First-principles data

Formula  Space group  Functional  Bulk modulus [GPa]
Y4SbTeSe2  P2/m  r2SCAN+rVV10  75
Cu2CdGeTe2S2  Fmm2  r²SCAN  61
Zn2InAsO6  C2/c  r²SCAN  161
SnIn2CaTe4  P2/m  r2SCAN+rVV10  45